Computed values

formula, space group, theory, remark, result
rock-salt FRb, -, AM05, doubtful, hole conductivity effective mass (directional harmonic mean) 3.256 m0
ordered Sn0.5Si0.5O2, P2_1, DFT (LDA), -, electron effective mass 0.59 m0